{"formula": "gas-phase formation of SiBr3N(CH3)2 and SiH3Br from SiBr4 and SiH3N(CH3)2 via ligand exchange", "xc": "r2SCAN-D4//ωB97X-D3(BJ)", "remark": "not checked against measurements", "Δ_rH(298 K) [kJ/mol]": -34.2}
{"formula": "gas-phase reaction InI3 + H2S → InI2(SH) + HI", "xc": "PBE0-D3(BJ)", "remark": "not checked against measurements", "ΔH_rxn at 298 K [kJ/mol]": 51.1, "reaction entropy ΔS_r (298 K, 1 bar) [J/(mol K)]": 10}
{"formula": "the gas-phase reaction InH2Et → InH3 + C2H4", "xc": "r2SCAN-D4//PBE0-D3(BJ)", "remark": "not checked against measurements", "ΔH_rxn at 298 K [kJ/mol]": 103.7}
{"formula": "gas-phase reaction Al(EtCp)Cl2 → Al(CH3)Cl2 + cyclo[C(CH2)CHCHCHCH]", "xc": "RPBE//PBE0-D3(BJ)", "remark": "not checked against measurements", "Δ_rH(298 K) [kJ/mol]": 89.8}